DFT results

According to PBEsol on rescaled r²SCAN geometries, cleavage through a sheet of Be on Al sites in the (10-10) plane of AlN in P63mc (wurtzite structure, 1.62 Be per nm² or 1 per 4 primitive cells of the plane, neutral cell, cut between atomic planes 1.79 Å apart, with Al and N outermost on both sides) (remark: not checked against measurements; may depend on the slab's thickness) has a change in relaxed ideal work of fracture per Be atom (energy at the new surface minus that in the bulk, negative if embrittling) of -1.97 eV, a relative change in relaxed W_sep vs. the pure crystal of -10.8 % and a relaxed W_sep (total for the two surfaces) of 4.18 J m-2. According to transition-state theory on RPBE//r²SCAN+rVV10, the reaction O-Ti(NMe2)3* + H2O → O-Ti(NMe2)2(OH)* + HNMe2 (co-reactant's ligand exchange; following O-H* + Ti(NMe2)4 → O-Ti(NMe2)3* + HNMe2; the grafted Ti is bonded to one O of the surface) on hydroxylated anatase TiO2(001) with 4.7 terminal OH/nm² (periodic surface cell, 1.28 nm²) (remark: r2SCAN+rVV10 missed its lab check on barriers; a barrierless path may exist; a higher saddle may lie on the way; a lower path may exist) has a log10 r (r in s⁻¹ per free site), from the gas phase at 1 Torr and 100 °C of -9.4, a log10 r (r in s⁻¹ per free site), from the gas phase at 1 Torr and 200 °C of -7.0, a log10 r (r in s⁻¹ per free site), from the gas phase at 1 Torr and 300 °C of -5.4, a log10 r (r in s⁻¹ per free site), from the gas phase at 1 Torr and 400 °C of -4.2, a common logarithm of the rate constant in s⁻¹ for the adsorbed reactant to cross the barrier at 100 °C of -1.7 and a common logarithm of the rate constant in s⁻¹ for the adsorbed reactant to cross the barrier at 200 °C of 1.4. According to transition-state theory on rev-vdW-DF2//r²SCAN+rVV10, bis(ethylcyclopentadienyl)ruthenium adsorbed on a full inhibitor layer of 1,2,4-triazole (bound by triazole → C2H2N3* + ½ H2; 5.6 per nm²), less one molecule per cell, on TiN (100), bare (simulation cell cross-section 1.78 nm²) (remark: not checked against measurements; with estimated vibrations) has a k_B T² d ln k_des/dT for molecular desorption at 250 °C of 0.75 eV, a base-10 logarithm of the rate constant for desorption of the intact molecule in s⁻¹ at 150 °C of 9.2, a base-10 logarithm of the rate constant for desorption of the intact molecule in s⁻¹ at 250 °C of 11.0 and a base-10 logarithm of the rate constant for desorption of the intact molecule in s⁻¹ at 350 °C of 12.1. According to r²SCAN+rVV10, MoO2Cl2 adsorbed on a full inhibitor layer of trimethoxy(propyl)silane (bound by Si(nPr)(OMe)3 → SiC6H15O3* + ½ H2; 1.9 per nm²), less one molecule per cell, on clean (0001) facet of Ru (simulation cell cross-section 1.57 nm²) has a shortest Cl–Ru distance between the molecule and the surface (Cl in the molecule, Ru in the surface) of 2.51 Å, a shortest O–Ru distance between the molecule and the surface (O in the molecule, Ru in the surface) of 2.06 Å, a shortest Mo–Ru distance between the molecule and the surface (Mo in the molecule, Ru in the surface) of 2.50 Å, a precursor Mo height above the top non-hydrogen atom of the undisturbed layer of -3.1 Å and a total Bader charge of the adsorbed molecule of -1.14 e. According to ωB97X-D3(BJ), an intermediate of the gas-phase ligand exchange RuCp2 + Al(CH3)3 → Ru(CH3)Cp + Al(CH3)2Cp (singlet, with both the old and the new bonds) has an entropy relative to the separated reactants at 298 K and 1 bar of -166.5 J/(mol K), a Ru–Al distance for the extra bond between the two reactants of 2.76 Å, a Ru-Al MBO (additional reactant–reactant bond) of 0.15, a Ru–H distance for the extra bond between the two reactants of 2.12 Å, a Ru-H MBO (additional reactant–reactant bond) of 0.12 and an overall charge on the first reactant's atoms by Hirshfeld (stockholder) partitioning of 0.21 e. According to transition-state theory on r²SCAN+rVV10, the reaction HfCp(OMe)3 → Hf(C5H5)(OMe)2* + OMe* (HfCp(OMe)3 = (cyclopentadienyl)trimethoxohafnium) on bare Cu(111) (0.88 nm² cell, gas at 10 Pa) (remark: this method missed its lab check on sticking probabilities; crowded by its periodic images) has a log10 of the prefactor of the reaction from the adsorbed state in s⁻¹ at 250 °C of 12.3 and a log10 of the first-order rate constant for reaction of the adsorbed species, in s⁻¹, at 250 °C of 6.7. At the r²SCAN-D4//PBE0-D3(BJ) level, the gas-phase reaction SiCl3(NEt2) → SiCl3(NHEt) + C2H4 (remark: not checked against measurements) shows a one-step enthalpy of the transition state relative to the reactants at 298 K of 279.6 kJ mol⁻¹. According to r2SCAN, N at the coincidence interface of Mo(110) with O-terminated α-quartz SiO2(0001) (one solute atom per 1.19 nm², matched at 17:6 surface cells, rotated by 4.7°, SiO2 strained by -0.9% and -4.3%) (remark: not checked against measurements; an idealized interface, with no sites tried inside the SiO2; the partner has distorted; the conductor would break within itself first; the fracture surfaces are metastable; the bare oxygen-rich face may have a lower form) has a free-surface segregation energy from an interstitial site in bulk Mo (negative if bound), solute on the Mo fracture surface of -3.05 eV. According to r2SCAN, the 180-degree domain wall lying in (110) in ferroelectric Pca21 Hf0.5Zr0.5O2 (with the tetragonal pattern reversed and the polar layers in register, cations ordered in planes that alternate along c) (remark: not checked against measurements) has a domain wall formation energy per unit area of 178.1 mJ/m², an activation energy for concerted one-step motion of the full wall with oxygen crossing the cation plane of 51.5 mJ/m² and a wall polarization change ΔP, with oxygen crossing the cation layer of 137.3 μC/cm². According to LDA, monolayer Ga2S3 in the α-In2Se3 structure (at -4% biaxial strain, in a form with sixfold metals and the middle anion moved towards a lower metal, on the polar form's lattice) (remark: not checked against measurements) has an energy difference ΔE with respect to the polar phase of 45.36 meV per 5-atom cell. At the ωB97X-D3(BJ) level, gaseous [NbF5]2 (name: niobium pentafluoride dimer) shows a Hirshfeld charge per Nb atom of 1.08 e, a lowest F Hirshfeld atomic charge of -0.23 e and a max. Hirshfeld charge on one F atom of -0.20 e. According to r²SCAN+rVV10, MgO:Be (rock salt, 2 Be_Mg in 16 f.u.) ((001) film in coherent epitaxy on NbN, one quasi-random atomic arrangement of symmetry P1) (remark: not checked against measurements) has a mean beryllium–ligand distance of 1.613 Å, a shortest bond distance involving beryllium of 1.576 Å, an effective co-ordination number of beryllium of 3, a maximum Be displacement from the ideal position of 0.95 Å, a mean magnesium–ligand distance of 2.100 Å and a shortest bond distance involving magnesium of 1.963 Å. At the r2SCAN level, lattice diffusion of Ni in fcc Al (remark: this method missed its lab check) shows an activation energy of diffusion, E_a, with any defect formation energy included of 1.75 eV. According to r2SCAN, Ti solute atom at the Σ9 (221) symmetric tilt grain boundary about the [1-10] axis in body-centred cubic Mo (1 solute atom per 0.89 nm²) (remark: only its sign was checked against measurements) has an effect of solute on work of separation, per solute atom, Rice-Wang (positive = cohesion-enhancing, negative = embrittling), ground-state solute site on either fracture surface of 0.11 eV and a change in the Griffith work of interfacial separation due to the solute (most stable site on either fracture surface) of 0.02 J m-2. At the rev-vdW-DF2//r²SCAN+rVV10 level, tetrakis(dimethylamido)hafnium adsorbed on a full inhibitor layer of (dimethylamino)trimethylsilane (bound by SiMe3(NMe2) → SiC5H14N* + ½ H2; 2.0 per nm²), less one molecule per cell, on clean (110) facet of W (simulation cell cross-section 1.48 nm²) (remark: not checked against measurements) shows a non-dissociative adsorption energy (negative if bound) of -1.78 eV. According to DD-PBE0 on HSE06 geometries, an As_{Si}-V_{O} pair in low quartz (O2Si) (charge 0, spin 1/2, about C1 symmetry, nucleus: Si with 3 O at 1.62 to 1.63 Å, with the most spin) (remark: the isotropic part lacks core polarization) has an isotropic HFCC of ²⁹Si of -1029 MHz and an axial spin-dipolar term b of the ²⁹Si A-tensor (A∥ = a_iso + 2b) of -51.0 MHz.